We ran optB88-vdW on a substitutional Ge impurity at the Ta site in KTO in C2/m, No. 12 (1 in 6) (remark: doubtful: it includes the strain energy of another functional's geometry) and found that its substitution energy is 7.56 eV.
When a substitutional Zn impurity at the Si site (4-fold site) in InPt4La2Si3 in C222, No. 21 (1 in 9) is calculated with DFT (PBEsol), the substitution energy is 0.26 eV.